Calculated properties

At the HISS level, an Si₂=S• centre in place of the Si₂=N• dangling bond near the interface of Si3N4 on the polar faces of GaN (2.7 Å into the amorphous Si3N4 from interface 1, the Ga face, (0001), of GaN against Si3N4) (remark: one site in one model; a metastable level in HSE06; the glass itself may hold the carrier; the same calculation in HSE06 missed its lab check) shows a thermodynamic charge transition level ε(+1/0) referenced to the GaN valence band maximum of 0.89 eV. According to HSE, Al2O3/GaN(0001) with N_O near the interface (1.1 Å into the amorphous Al2O3 from interface 1, the Ga face, (0001), of GaN against Al2O3, at a site bonded to 2 Al + 1 Ga) (remark: one site in one model; the glass itself may hold the carrier; includes a wider rearrangement of the stack; its depth differs with its charge; this method missed its lab check) has a thermodynamic charge transition level ε(+2/0) referenced to the GaN valence band maximum of 0.22 eV, an energy from the +2/0 defect transition level up to the GaN CBM of 3.00 eV, a thermodynamic transition level ε(+2/0) relative to the valence band maximum of amorphous Al2O3 of 0.76 eV and an energy from the +2/0 transition level up to the amorphous Al2O3 CBM of 4.68 eV. At the TASK level, near-interface Ga vacancy in a pseudomorphic Al0.5Ga0.5N/GaN(0001) heterostructure (3.5 Å into the Al0.5Ga0.5N from interface 2, the N face, (000-1), of GaN against Al0.5Ga0.5N, at a site bonded to 4 N) (remark: one site in one model; a metastable level in HSE06; the defect moves or rebonds away from this site; the same calculation in HSE06 missed its lab check) shows a thermodynamic charge transition level ε(+3/+2) referenced to the GaN valence band maximum of 0.26 eV. At the HISS level, O on N's site with added H near the interface of Al2SiO5 on GaN(0001) (4.1 Å into the GaN from interface 1, the Ga face, (0001), of GaN against Al2SiO5) (remark: one site in one model; one charge is only metastable; its depth differs with its charge; the same calculation in HSE06 missed its lab check) shows a thermodynamic charge transition level ε(+2/+1) referenced to the GaN valence band maximum of 4.13 eV. At the HISS level, a Ga vacancy near the interface of SiO2 on the polar faces of GaN (3.3 Å into the GaN from interface 1, the Ga face, (0001), of GaN against SiO2, at a site bonded to 4 N) (remark: one site in one model; a metastable level in HSE06; the defect moves or rebonds away from this site; a broken-symmetry spin state; the same calculation in HSE06 missed its lab check) shows a thermodynamic charge transition level ε(+2/+1) referenced to the GaN valence band maximum of 0.78 eV. At the HSE level, an N vacancy near the interface of Al0.25Ga0.75N strained in-plane to the GaN(0001) lattice (1.6 Å into the Al0.25Ga0.75N from interface 2, the N face, (000-1), of GaN against Al0.25Ga0.75N) (remark: one site in one model; this method missed its lab check) shows a thermodynamic charge transition level ε(+3/+1) referenced to the GaN valence band maximum of 0.44 eV and a thermodynamic charge transition level ε(+1/0) referenced to the GaN valence band maximum of 3.12 eV. At the HISS level, an O vacancy near the interface of HfO2 on GaN(0001) (3.9 Å into the amorphous HfO2 from interface 2, the N face, (000-1), of GaN against HfO2, at a site bonded to 4 Hf) (remark: one site in one model; one charge is only metastable; the glass itself may hold the carrier; the defect moves or rebonds away from this site; a lower structure may be missing; the same calculation in HSE06 missed its lab check) shows a thermodynamic charge transition level ε(+2/+1) referenced to the GaN valence band maximum of 4.79 eV.